Computed values

At the ωB97X-D3(BJ) level, gaseous HfCl4(CO)⁻ (doublet, anion of: carbonyltetrachlorohafnium) shows a Hirshfeld charge on the Hf atom of 0.45 e, a Hirshfeld charge on each Cl atom of -0.30 e, a Hirshfeld charge on the carbonyl ligand of -0.26 e, a Hirshfeld spin population on the Hf atom of 0.33, a lowest Hirshfeld spin population on one Cl atom of 0.02 and a highest Hirshfeld spin population on one Cl atom of 0.03.
At the ωB97X-D3(BJ) level, gaseous HfH3 (name: hafnium trihydride) shows a Hirshfeld charge on the Hf atom of 0.61 e, a Hirshfeld charge on each H atom of -0.20 e, a Hirshfeld spin population on the Hf atom of 0.97 and a Hirshfeld spin population on each H atom of 0.01.
At the ωB97X-D3(BJ) level, gaseous HfBr(NMe2) (name: bromo(dimethylamido)hafnium) shows a Hirshfeld charge on the Hf atom of 0.35 e, a Hirshfeld charge on the Br atom of -0.23 e and a Hirshfeld charge on the dimethylamido ligand of -0.12 e.
According to ωB97X-D3(BJ), gaseous Hf(OtBu)2⁺ (doublet, cation of: bis(tert-butoxo)hafnium) has a Hirshfeld charge on the Hf atom of 1.00 e, a Hirshfeld charge on each tert-butoxo ligand of 0.00 e, a Hirshfeld spin population on the Hf atom of 0.97 and a Hirshfeld spin population on each tert-butoxo ligand of 0.02.
At the ωB97X-D3(BJ) level, gaseous Hf(NMe2)2(OEt) (name: bis(dimethylamido)(ethoxo)hafnium) shows a Hirshfeld charge on the Hf atom of 0.56 e, a Hirshfeld charge on each dimethylamido ligand of -0.17 e, a Hirshfeld charge on the ethoxo ligand of -0.22 e, a Hirshfeld spin population on the Hf atom of 0.93, a Hirshfeld spin population on each dimethylamido ligand of 0.02 and a Hirshfeld spin population on the ethoxo ligand of 0.02.
According to ωB97X-D3(BJ), gaseous HfCp(OMe)3 (name: (cyclopentadienyl)trimethoxohafnium) has a Hirshfeld charge on the Hf atom of 0.73 e, a Hirshfeld charge on the cyclopentadienyl ligand of -0.03 e and a Hirshfeld charge on each methoxo ligand of -0.23 e.
According to ωB97X-D3(BJ), gaseous Hf(SiCl3)Cl3⁻ (doublet, anion of: trichloro(trichlorosilyl)hafnium) has a Hirshfeld charge on the Hf atom of 0.36 e, a Hirshfeld charge on the trichlorosilyl ligand of -0.52 e, a least positive Hirshfeld charge on one lone Cl on the central Hf of -0.30 e, a most positive Hirshfeld charge on one lone Cl on the central Hf of -0.27 e, a Hirshfeld spin population on the Hf atom of 0.73 and a Hirshfeld spin population on the trichlorosilyl ligand of 0.16.
According to ωB97X-D3(BJ), gaseous Hf(NMe2)3(NEtMe)⁻ (doublet, anion of: tris(dimethylamido)(ethylmethylamido)hafnium) (remark: the ion is at best metastable) has a Hirshfeld charge on the Hf atom of 0.50 e, a least positive Hirshfeld charge on one dimethylamido ligand of -0.42 e, a most positive Hirshfeld charge on one dimethylamido ligand of -0.34 e, a Hirshfeld charge on the ethylmethylamido ligand of -0.34 e, a Hirshfeld spin population on the Hf atom of 0.70 and a lowest Hirshfeld spin population on one dimethylamido ligand of 0.03.
At the ωB97X-D3(BJ) level, gaseous Hf(MeCp)(NMe2)⁺ (doublet, rearranged, cation of: (dimethylamido)(methylcyclopentadienyl)hafnium) shows a Hirshfeld charge on the Hf atom of 0.70 e and a Hirshfeld spin population on the Hf atom of 0.86.
According to ωB97X-D3(BJ), gaseous Hf(MeCp)2Me(OMe) (name: methoxo(methyl)bis(methylcyclopentadienyl)hafnium) has a Hirshfeld charge on the Hf atom of 0.56 e, a least positive Hirshfeld charge on one methylcyclopentadienyl ligand of -0.05 e, a most positive Hirshfeld charge on one methylcyclopentadienyl ligand of -0.03 e, a Hirshfeld charge on the methyl ligand of -0.25 e and a Hirshfeld charge on the methoxo ligand of -0.23 e.
According to ωB97X-D3(BJ), gaseous Hf(OMe)2⁻ (doublet, anion of: dimethoxohafnium) has a Hirshfeld charge on the Hf atom of -0.20 e, a Hirshfeld charge on each methoxo ligand of -0.40 e, a Hirshfeld spin population on the Hf atom of 1.00 and a Hirshfeld spin population on each methoxo ligand of 0.
According to ωB97X-D3(BJ), gaseous Hf(MeCp)(NMe2)2⁺ (singlet, cation of: bis(dimethylamido)(methylcyclopentadienyl)hafnium) has a Hirshfeld charge on the Hf atom of 0.81 e, a Hirshfeld charge on the methylcyclopentadienyl ligand of 0.19 e, a least positive Hirshfeld charge on one dimethylamido ligand of -0.04 e and a most positive Hirshfeld charge on one dimethylamido ligand of 0.04 e.
At the ωB97X-D3(BJ) level, gaseous HfFCl2⁻ (singlet, anion of: dichlorofluorohafnium) shows a Hirshfeld charge on the Hf atom of 0.01 e, a Hirshfeld charge on the F atom of -0.32 e and a Hirshfeld charge on each Cl atom of -0.35 e.
According to ωB97X-D3(BJ), gaseous Hf(NH2)(NMe2)3⁺ (doublet, cation of: amidotris(dimethylamido)hafnium) has a Hirshfeld charge on the Hf atom of 0.78 e, a Hirshfeld charge on the amido ligand of -0.13 e, a least positive Hirshfeld charge on one dimethylamido ligand of -0.02 e, a most positive Hirshfeld charge on one dimethylamido ligand of 0.39 e, a Hirshfeld spin population on the Hf atom of -0.01 and a Hirshfeld spin population on the amido ligand of 0.00.
At the ωB97X-D3(BJ) level, gaseous HfCpH2⁺ (singlet, cation of: (cyclopentadienyl)dihydridohafnium) shows a Hirshfeld charge on the Hf atom of 0.97 e, a Hirshfeld charge on the cyclopentadienyl ligand of 0.31 e and a Hirshfeld charge on each lone H on the central Hf of -0.14 e.
At the ωB97X-D3(BJ) level, gaseous HfCl2(OtBu)⁺ (singlet, cation of: (tert-butoxo)dichlorohafnium) shows a Hirshfeld charge on the Hf atom of 1.10 e, a Hirshfeld charge on each Cl atom of -0.09 e and a Hirshfeld charge on the tert-butoxo ligand of 0.07 e.
At the ωB97X-D3(BJ) level, gaseous HfPh(OMe)3 (name: trimethoxo(phenyl)hafnium) shows a Hirshfeld charge on the Hf atom of 0.83 e, a Hirshfeld charge on the phenyl ligand of -0.22 e and a Hirshfeld charge on each methoxo ligand of -0.20 e.
According to ωB97X-D3(BJ), gaseous HfOBr2⁻ (doublet, anion of: dibromooxohafnium) has a Hirshfeld charge on the Hf atom of 0.28 e, a Hirshfeld charge on the O atom of -0.57 e, a Hirshfeld charge on each Br atom of -0.35 e, a Hirshfeld spin population on the Hf atom of 0.93, a Hirshfeld spin population on the O atom of 0.00 and a Hirshfeld spin population on each Br atom of 0.03.
At the ωB97X-D3(BJ) level, gaseous HfH3(SH) (name: trihydrido(sulfanyl)hafnium) shows a Hirshfeld charge on the Hf atom of 0.68 e, a Hirshfeld charge on each lone H on the central Hf of -0.18 e and a Hirshfeld charge on the sulfanyl ligand of -0.12 e.
At the ωB97X-D3(BJ) level, gaseous HfCpF2 (name: (cyclopentadienyl)difluorohafnium) shows a Hirshfeld charge on the Hf atom of 0.61 e, a Hirshfeld charge on the cyclopentadienyl ligand of -0.02 e, a Hirshfeld charge on each F atom of -0.30 e, a Hirshfeld spin population on the Hf atom of 0.86, a Hirshfeld spin population on the cyclopentadienyl ligand of 0.12 and a Hirshfeld spin population on each F atom of 0.01.
At the ωB97X-D3(BJ) level, gaseous Hf(NHMe)(OMe)3⁺ (doublet, cation of: trimethoxo(methylamido)hafnium) shows a Hirshfeld charge on the Hf atom of 0.95 e, a Hirshfeld charge on the methylamido ligand of 0.42 e, a Hirshfeld charge on each methoxo ligand of -0.12 e, a Hirshfeld spin population on the Hf atom of 0.02, a Hirshfeld spin population on the methylamido ligand of 0.94 and a Hirshfeld spin population on each methoxo ligand of 0.
According to ωB97X-D3(BJ), gaseous Hf(NMe2)2(NEtMe)⁺ (singlet, cation of: bis(dimethylamido)(ethylmethylamido)hafnium) has a Hirshfeld charge on the Hf atom of 0.93 e, a Hirshfeld charge on each dimethylamido ligand of 0.02 e and a Hirshfeld charge on the ethylmethylamido ligand of 0.04 e.
According to ωB97X-D3(BJ), gaseous HfCp2(NH2)2 (name: diamidobis(cyclopentadienyl)hafnium) has a Hirshfeld charge on the Hf atom of 0.55 e, a Hirshfeld charge on each cyclopentadienyl ligand of -0.04 e and a Hirshfeld charge on each amido ligand of -0.24 e.